Computed values

formula  system  method  remark  isotropic ¹³C hyperfine coupling constant [MHz]  ¹³C anisotropic hyperfine parameter b (A∥ = a + 2b) [MHz]
4H-silicon carbide  substitutional zinc on the silicon site (ZnSi), 4H polytype, charge 0, spin 1, on the hexagonal site of Si, about Cs symmetry, nucleus: C with 4 Si at 1.89 to 1.90 Å, 2.95 Å from the atom with the most spin  r2SCAN on HSE06 geometries  in a test radical the isotropic part was over 25% off the all-electron value  7.28  2.87